Computed values

Ag3BiSe4 (No. 215) by DFT (PBEsol) → volume 27.3 Å³/atom
Nb4BSi (No. 124), (101) surface plane, 7.6 Å thick by DFT (PBEsol) → density of states within about 0.2 eV of the Fermi level 0.794 states/eV per atom
ZrNbMn4 (No. 164), (10-10) surface plane, 8.3 Å thick by r2SCAN+rVV10 → work function 3.98 eV
Sc4SiPS2 (No. 119), (100) surface plane, 5.2 Å thick by DFT (PBEsol) → surface energy 0.85 J/m2
Ti3PdNi2 (No. 123) by PET-OMat-S (machine-learned potential) → elastic constant C44 55.76 GPa, Poisson's ratio (Hill average) 0.424, longitudinal speed of sound in a polycrystal 4.885 km/s, transverse speed of sound in a polycrystal 1.776 km/s, elastic Debye temperature 247.6 K
Zr8N8TeSe3 (No. 44) by r2SCAN meta-GGA → mean distance from Te to its 12 nearest neighbours 3.165 Å
Hf2In4Ga (No. 127), (100) surface plane, 10.0 Å thick by r2SCAN meta-GGA → mean distance to the nearest neighbour 2.880 Å, distance between the film's outermost nuclei 9.276 Å, shortest distance between two atoms 2.781 Å
B2 VRu (No. 221), Pd incorporated on the vanadium sublattice, doped with 25% palladium by DFT-LDA → density of states within about 0.4 eV of the Fermi level 0.931 states/eV per atom
In2Al2NAs3 (No. 115) by evGW0@r2SCAN → theoretical band gap 0.42 eV
In2BP2As (No. 8) by PET-OMat-S (machine-learned potential) → volume 21.4 Å³/atom
LaGaAl3 (No. 107), (100) surface plane, 10.6 Å thick by HSE06 hybrid DFT → work function 3.75 eV
Mg3Pt3In2 (No. 193), neutral Ne interstitial, 32-atom supercell by LAK → density of states within about 0.4 eV of the Fermi level 0.310 states/eV per atom
Zr2NbRh (No. 123), (110) surface plane, 11.6 Å thick by HSE06 hybrid DFT (remark: doubtful: it includes the strain energy of another functional's geometry) → surface energy 1.92 J/m2
NbSn3S8 (C2/m), sheet, 2 layers by BEEF-vdW (remark: doubtful: the cells may differ in a second way, such as a distortion that only some of them made, so their differences needn't come from the stated change) → density of states within about 0.2 eV of the Fermi level 0.189 states/eV per atom
Zr5P2Se4 (No. 12), neutral vacancy on the Se sublattice (3-fold site), relative to the pure elements, supercell of 33 atoms by vdW-DF3-opt1 (remark: doubtful: it includes the strain energy of another functional's geometry) → formation energy 2.92 eV
β1-Cu3Al (No. 225), Cd incorporated on the Al sublattice, doped with 25% cadmium by LDA (VWN) (remark: doubtful: the k-mesh, or the interpolation on it, may be too coarse) → density of states within about 0.4 eV of the Fermi level 0.297 states/eV per atom